Calculated properties

| Formula | Symmetry | Functional | Formation energy [eV per atom] |
|---|---|---|---|
| CdN$_{2}$Si | Pna2$_{1}$, orthorhombic | r2SCAN | -0.73 |